bixbyite indium sesquioxide in Ia-3, missing In atom (VIn), charge -2, spin 1/2, on the In site with 6 O at a mean 2.19 Å, about C1 symmetry, nucleus: O with 3 In at 2.09 to 2.15 Å, 3.04 Å from the atom with the most spin / PBEsol on HSE06 geometries (remark: this charge is never the stable one) / isotropic ¹⁷O hyperfine coupling a: -12.3 MHz / axial ¹⁷O hyperfine coupling b (A∥ = a + 2b): -21.7 MHz / quadrupole coupling eQVzz/h of ¹⁷O: 1.11 MHz / net spin on the atom (in its Voronoi cell): 0.147 electrons
dangling bond on an N atom bonded to three Ga, near Si3N4/polar-GaN interfaces, 1.0 Å into the GaN from interface 2, the N face, (000-1), of GaN against Si3N4, total charge 0, reaction: among the atoms of N• + H2, a step that breaks N-Si and forms N-H and Si-N / RPBE (remark: one path at one site in one model; a more direct path may be much lower; not checked against measurements) / energy of the transition state relative to the neutral dangling bond alone and H2 in the gas: 1.09 eV
the aqueous cleavage of the Si-Si bond of SiF-Si across the dimer of a nine-atom cage cut from Si(100) and capped with H (a cluster model of silicon) by HF2⁻, 3 further explicit waters, etchant at 1 mol/L, associative path / LC-ωPBE-D3(BJ)/SMD//B3LYP-D4 (remark: this method missed its lab check) / Gibbs energy barrier at 25 °C (largest rise from the reactants or any minimum reached first): 76.9 kJ/mol / log10 of the Eyring rate per bond in s⁻¹ (25 °C, 1 mol/L of etchant): -0.7
the gas-phase dissociative electron attachment e⁻ + GaMe2(NHMe) → GaMe2⁻ + NHMe / PBE0-D3(BJ)//ωB97X-D3(BJ) (remark: not checked against measurements) / thermochemical threshold energy at 0 K: 2.64 eV
germanium (Ge), substitutional Re (ReGe), -1 charge state, 1 × 10²⁰ defects per cm³, excluding phonon scattering by free carriers / r2SCAN + T-matrix and Boltzmann transport (remark: this method missed its lab check on dopants that give free carriers) / mean phonon-defect scattering rate from the force-constant change alone (0.5 THz): 0.010 ns⁻¹ / mean phonon-defect scattering rate from the force-constant change alone (1 THz): 0.19 ns⁻¹ / mean phonon-defect scattering rate from the force-constant change alone (1.5 THz): 1.7 ns⁻¹ / mean phonon-defect scattering rate from the force-constant change alone (2 THz): 27 ns⁻¹ / mean phonon-defect scattering rate from the force-constant change alone (3 THz): 22 ns⁻¹ / mean phonon-defect scattering rate from the force-constant change alone (4 THz): 7.6 ns⁻¹
CH3CH2OH* + Cl* -> CH3CH2O* + HCl* on Co (0001) / harmonic transition-state theory on rev-vdW-DF2 (remark: this method missed its lab check on barriers) / log10 of the forward rate constant in s⁻¹ (200 °C, per site at unit coverages): 2.0 / log10 of the forward rate constant in s⁻¹ (300 °C, per site at unit coverages): 3.9 / log10 of the forward rate constant in s⁻¹ (400 °C, per site at unit coverages): 5.2 / log10 of the backward rate constant in s⁻¹ (300 °C, per site at unit coverages): 10.6
IrF* + * → Ir* + F* on Ir(211), with * a surface site / RPBE//rev-vdW-DF2 (remark: this method puts whole depositions too far uphill) / reaction energy (each species adsorbed separately): 0.52 eV
polar orthorhombic (Pca21) ZrO2 with Mg on 6.25% of the cation sites and compensating vacancies on 3.12% of the O sites, stress-free, one quasi-random Zr30Mg2O62 cell, single domain, axis 1 the long one and 3 along the polarization as counted from fluorite / r2SCAN+rVV10 (remark: not checked against measurements) / piezoelectric constant e33: -0.63 C/m² / piezoelectric constant e31: 0.30 C/m² / piezoelectric constant e32: -1.46 C/m² / piezoelectric constant e15: 0.06 C/m² / piezoelectric constant e24: 0.92 C/m²